First-principles data

cubic Ir [Fm-3m], foreign Sn atom on the (111) crystal face, hcp-site tin adatoms on the 12.5 Å wide terraces of non-reconstructed vicinal (332), spaced 8.1 Å apart parallel to the close-packed B step with triangular microfacets / PBEsol (remark: converged only to about 0.04 eV) / work function minus that of the bare surface: -0.37 eV